First-principles data

GGA-PBE run on In3VSe4 (space group I-43m) finished: magnetic moment = 0.00 μB/atom
r²SCAN run on Al1 N4 Ta1 Zn2 (space group I-4) finished: volume = 12.0 Å³/atom
r²SCAN run on Mg2 Ru1 Zn1 (space group Fm-3m) finished: formation energy = -0.01 eV/atom
r²SCAN run on N3 Nb1 Ti2 (space group P-3m1) finished: volume = 9.9 Å³/atom
r2SCAN, static, by perturbation theory run on BST50 (space group R3m) finished: powder-averaged static d = 12.85 pm/V, largest static d for like polarisations = 19.72 pm/V
self-consistent phonons (a learned potential corrected by PBEsol, on DFT's structure as the potential relaxed it when warm) run on Li1 Sb1 Te2 (space group R-3m), temperature: 600 finished: lowest static frequency in the superlattice at 600 K by SCPH in a potential corrected to PBEsol = 17 cm⁻¹, static frequency of the softest mode that doubles the cell at 600 K by SCPH in a potential corrected to PBEsol = 23 cm⁻¹, static frequency of the lowest optical mode at Γ at 600 K by SCPH in a potential corrected to PBEsol = 64 cm⁻¹, static frequency of the lowest optical mode at Γ, if it's polar, at 600 K by SCPH in a potential corrected to PBEsol = 64 cm⁻¹, anharmonicity σ at 600 K by SCPH in a potential corrected to PBEsol = 0.49, volume at 600 K by SCPH in a potential corrected to PBEsol = 28.48 Å³ per atom
r2SCAN+rVV10 run on TaPb (space group P4/mmm) finished: volume = 23.6 Å³/atom
r2SCAN+rVV10 run on Ca1 Lu2 Te4 (space group P2/m) finished: density = 6.49 g/cm³, energy above competing phases = 13 meV/atom, cohesive energy = 4.70 eV/atom [observed: Ca1 Lu2 Te4 (rhombohedral): density 6.42 g/cm³]
r²SCAN run on In1 Li1 Mg1 (space group I4mm) finished: width of the hyperbolic range of photon energy = 0.40 eV, chroma C* = 7, lightness L* = 87, redness a* = -1, yellowness b* = -7, least plasma energy over polarisations = 2.67 eV
r²SCAN run on galena (PbS) (space group Fm-3m) finished: magnetic moment = 0.00 μB/atom
r²SCAN run on CoPdP (space group P4/nmm) finished: formation energy = -0.55 eV/atom
r²SCAN run on Ca1 Ge3 Pt1 (space group I4mm) finished: volume = 19.8 Å³/atom
HSE06 run on Ge2 O6 Zr1 (space group C2) finished: theoretical least direct gap = 6.11 eV
optB86b-vdW run on ordered ZrTe0.5Se0.5 (space group P-6m2) finished: magnetic moment = 0.00 μB/atom
r²SCAN run on Li1 Mo1 O2 (space group P-1) finished: harmonic heat capacity per volume at 298 K by r2SCAN = 3.32 MJ/(m³·K)
PBEsol, of the electrons alone run on chalcopyrite copper aluminum disulfide (space group I-42d) finished: refractive index = 2.629, birefringence = 0.014 [observed: refractive index 2.4 (chalcopyrite)]
r²SCAN run on Cl1 Cu1 Te1 (space group Cmcm) finished: magnetic moment = 0.00 μB/atom
phonons alone in PBEsol, at 300 K run on La1 Si2 Th1 (space group Cmcm) finished: mean free path of electrons at 300 K = 6.8 nm
rev-vdW-DF2 run on PbFCl-type strontium fluoroiodide finished: density = 4.87 g/cm³, energy above competing phases = -52 meV/atom
HSE06 run on LiZnI5 (space group Cm) finished: theoretical band gap = 2.13 eV
a learned potential, on a structure that the potential relaxed and DFT didn't run on Li2MgPtS3 (space group Pmmn) finished: volume by a learned potential, on a structure that it relaxed and DFT didn't = 17.89 Å³ per atom, formation energy by a learned potential, on a structure that it relaxed and DFT didn't = -1.150 eV per atom, energy above rivals by a learned potential, on a structure that it relaxed and DFT didn't = 135 meV per atom
r²SCAN run on Ag1 Br2 Cs1 (space group Cmcm) finished: electronic permittivity = 3.39, lowest optical vibration = 26 cm⁻¹, highest vibration at Γ, with the longitudinal shift = 153 cm⁻¹, frequency of Ag in step with its own copies = 74 cm⁻¹
r²SCAN run on Hf3Te2 (space group I4/mmm) finished: plasma energy in r2SCAN = 2.99 eV, resistivity at 300 K of a square wire 8 nm wide in r2SCAN = 61.2 μΩ cm, phonon-limited resistivity at 77 K by Ziman's formula in r2SCAN = 13.21 μΩ cm, rise of the phonon-limited resistivity with temperature at 300 K in r2SCAN = 0.34 % per K, Drude lifetime of the electrons at 300 K in r2SCAN = 8.9 fs, ratio of the highest to the lowest resistivity by direction in r2SCAN = 11.41
HSE06 run on Lu1 Na1 O2 (space group R-3m) finished: electronic permittivity = 3.24, lowest optical vibration at Γ = 129 cm⁻¹, highest vibration at Γ, with the longitudinal shift = 561 cm⁻¹